PET-MAD-S 1.6 (machine-learned potential) predicts that the rubidium lead telluride Rb2Pb3Te5 [C2/m, No. 12] (remark: without LO-TO splitting) has a highest-frequency Γ mode without LO–TO splitting of 122 1/cm.